low-density amorphous structure of InGaZnO₄ at 5.24 grams per cubic centimetre, In atom (neighbours O at 2.08, 2.09, 2.21 and 2.31 Å; H at 1.80 Å; nearest metal Zn at 3.15 Å; 1.8 Å from the defect) at an O vacancy holding one H (charge +1; as H on metal; the missing O was bonded to 2 In and 2 Zn; nearest metals In at 2.2 Å, Zn at 2.3 Å, Zn at 3.2 Å, In at 3.3 Å and Ga at 3.5 Å) by r2SCAN ΔSCF (remark: not checked against measurements; a learned potential made the glass; includes a lasting rearrangement of the glass; without the cell's charged background, about 0.2 eV higher per unit of positive charge) => In 3d core-level binding energy shift relative to the In average in the defect-free film 0.03 eV